r2SCAN+rVV10 predicts that a C atom (in C5HF6O2; bonded to O and 2 C; one of 2 alike) of reacted hexafluoroacetylacetone (enol) (split into C5HF6O2 (on In) and H (on O)) on bixbyite-phase In2O3 (111) surface after fluorination (3.4 × 10¹⁴ bridging F atoms/cm²) (θ = 0.56 nm⁻²) (remark: other products may be lower) has a carbon–oxygen bond length of 1.26 Å, a C-C bond length (min) of 1.39 Å, a longest C–C bond length of 1.53 Å and a height along the surface normal, measured from the adsorbate-free slab's topmost heavy atom of 1.2 Å.
r2SCAN+rVV10 predicts that a C atom (bonded to O and Co, and to O of the surface) of intact adsorbed CoCp(CO)2 on bare monoclinic-phase HfO2 (-111) substrate (θ = 0.76 nm⁻²) has a carbon–oxygen bond length of 1.29 Å, a carbon–cobalt bond length of 1.85 Å, a distance from adsorbate C to the bonded surface O atom of 1.34 Å and a height along the surface normal, measured from the adsorbate-free slab's topmost heavy atom of 1.1 Å.
r2SCAN+rVV10 predicts that a C atom (in C5HF6O2; bonded to O and 2 C) of reacted hexafluoroacetylacetone (enol) (split into C5HF6O2 (on Ga and N) and H (on N)) on bare GaN(10-10) (coverage 1.01 per nm²) (remark: other products may be lower) has a carbon–oxygen bond length of 1.32 Å, a C-C bond length (min) of 1.35 Å, a longest C–C bond length of 1.50 Å and a height along the surface normal, measured from the adsorbate-free slab's topmost heavy atom of 2.4 Å.
r2SCAN+rVV10 gives a C atom (in C5O5W; bonded to O and W, and to Cu of the surface; one of 4 alike) of reacted W(CO)6 (split into C5O5W (on Cu) and CO (on Cu)) on clean Cu(100) (θ = 0.99 nm⁻²) (remark: other products may be lower) a carbon–oxygen bond length of 1.16 Å, a carbon–tungsten bond length of 2.06 Å, a distance from adsorbate C to the bonded surface Cu atom of 2.28 Å and a height along the surface normal, measured from the adsorbate-free slab's topmost heavy atom of 2.4 Å.
r2SCAN+rVV10 gives a C atom (in C6MoO6; bonded to O and Mo, and to 3 Ta of the surface; one of 4 alike) of reacted Mo(CO)6 (split into C5MoO5 (on Ta) and CO (on Ta)) on bare θ-TaN(0001), ending in Ta (coverage 1.12 per nm²) (remark: the surface is metastable, as it has a lower form; other products may be lower) a carbon–oxygen bond length of 1.31 Å, a carbon–molybdenum bond length of 2.40 Å, a shortest C–Ta bond length to the surface of 2.02 Å, a maximum C–Ta bond distance to the substrate of 2.44 Å and a height along the surface normal, measured from the adsorbate-free slab's topmost heavy atom of 1.5 Å.